Calculated properties

amorphous In-Ga-Zn oxide (In:Ga:Zn = 1:1:4), Zn atom (bonded to 4 O; 3.62 Å from the defect) at an O vacancy holding one H (charge +1; as H on metal; the missing O was bonded to 4 Zn; nearest metals Zn at 2.0 Å, Zn at 2.0 Å, Zn at 2.0 Å, Zn at 3.0 Å and Zn at 3.4 Å)
functional: r²SCAN
remark: such values missed their lab check; a learned potential made the glass
quadrupole coupling C_Q of ⁶⁷Zn: -17.8 MHz
field-gradient asymmetry η: 0.57

Ga-Zn-O in the amorphous phase (Ga:Zn at. ratio 1:5), Zn atom (bonded to 3 O and 1 H; to 4 O without the defect; 1.74 Å from the defect) at an O vacancy holding one H (charge +1; as H on metal; the missing O was bonded to 1 Ga and 3 Zn; nearest metals Zn at 1.5 Å, Zn at 2.1 Å, Zn at 2.1 Å, Ga at 2.4 Å and Zn at 3.4 Å)
functional: LAK on r2SCAN geometries
remark: such values missed their lab check; a learned potential made the glass
quadrupole coupling C_Q of ⁶⁷Zn: 16.1 MHz

amorphous In-Ga-Zn oxide (In:Ga:Zn = 1:1:2), Zn atom (bonded to 4 O at 1.94 to 2.02 Å), defect-free, quenched sample 3
functional: HSE06 on r2SCAN geometries
remark: such values missed their lab check; a learned potential made the glass
quadrupole coupling C_Q of ⁶⁷Zn: -5.8 MHz

Ga-Zn-O in the amorphous phase (Ga:Zn at. ratio 5:1), Zn atom (bonded to 4 O; to 5 O without the defect; 2.74 Å from the defect) at an O vacancy holding one H (charge -1; as H on metal; the missing O was bonded to 3 Ga; nearest metals Ga at 1.3 Å, Ga at 2.0 Å, Ga at 2.4 Å, Ga at 3.0 Å and Ga at 3.5 Å)
functional: LAK on r2SCAN geometries
remark: such values missed their lab check; a learned potential made the glass; metals trap two of the electrons, and in HSE06 such forms are almost never as stable as charge +1
quadrupole coupling C_Q of ⁶⁷Zn: -25.0 MHz

amorphous mixed oxide of indium, gallium and zinc in the atomic proportions 2:1:1, Zn atom (bonded to 4 O at 1.86 to 2.00 Å), quenched structure 4, no defects
functional: HSE06 on r2SCAN geometries
remark: such values missed their lab check; a learned potential made the glass
quadrupole coupling C_Q of ⁶⁷Zn: -24.9 MHz

amorphous mixed oxide of indium, gallium and zinc in the atomic proportions 3:1:2, Zn atom (bonded to 4 O; to 5 O without the defect; 2.64 Å from the defect) at interstitial H (charge -1; as H on metal; nearest metals In at 1.8 Å, In at 2.1 Å, Zn at 2.6 Å, Ga at 3.1 Å and In at 3.2 Å)
functional: r²SCAN
remark: such values missed their lab check; a learned potential made the glass; usually not the lowest form at this charge
quadrupole coupling C_Q of ⁶⁷Zn: -27.6 MHz
field-gradient asymmetry η: 0.77

InGaZnO4 in a low-density amorphous state at 5.24 g/cm³, Zn atom (bonded to 4 O; 3.83 Å from the defect) at an O vacancy holding one H (charge -1; as H on metal; the missing O was bonded to 2 In and 2 Zn; nearest metals Zn at 2.1 Å, In at 2.2 Å, In at 2.3 Å, Zn at 2.3 Å and Ga at 3.4 Å)
functional: HSE06 on r2SCAN geometries
remark: such values missed their lab check; a learned potential made the glass; it may ionize in a larger cell; metals trap two of the electrons, and in HSE06 such forms are almost never as stable as charge +1
quadrupole coupling C_Q of ⁶⁷Zn: -34.8 MHz

In-Zn-O in the amorphous phase (In:Zn at. ratio 1:1), Zn atom (bonded to 4 O; 3.13 Å from the defect) at an O vacancy (charge +2; the missing O was bonded to 2 In and 1 Zn; nearest metals In at 2.1 Å, Zn at 2.2 Å, In at 2.3 Å, Zn at 2.9 Å and In at 2.9 Å)
functional: HSE06 on r2SCAN geometries
remark: such values missed their lab check; a learned potential made the glass
quadrupole coupling C_Q of ⁶⁷Zn: 18.5 MHz